Compound & Space group & Case & Method & Remark & Result \\
\hline
gas-phase ion-pair formation e⁻ + AlH3(SMe2) → AlH3⁻ + Me2S⁺ + e⁻ & - & - & PBE0-D3(BJ)//ωB97X-D3(BJ) & not checked against measurements & thermochemical threshold energy at 0 K 8.92 eV \\
NiSi & Pnma & free-standing 0.67 nm thick (010) film, 4 atomic layers, with 3.5 H atoms/nm² adsorbed in an ordered layer on the top face & PBEsol on rescaled r2SCAN geometries & this method missed its lab check on elements' work functions & work function (mean of the top and bottom faces) 4.81 eV \\